First-principles data

- Hf3N2Sc (P-3m1): r2SCAN meta-GGA bulk modulus 158 GPa